Calculated properties

When CuAgGa2Po2Se2 (C2) is calculated with r²SCAN+rVV10, the minimum Cu–Se interatomic distance is 2.42 Å, the minimum Ga–Se interatomic distance is 2.46 Å, the minimum Ag–Se interatomic distance is 2.60 Å and the minimum Cu–Po interatomic distance is 2.68 Å.
We ran DFT (r2SCAN) on cubic HfCoPtZn (F-43m) and found that its fractional change in magnetic moment per fractional change in volume is 0.91 and its bulk modulus (K) is 174 GPa.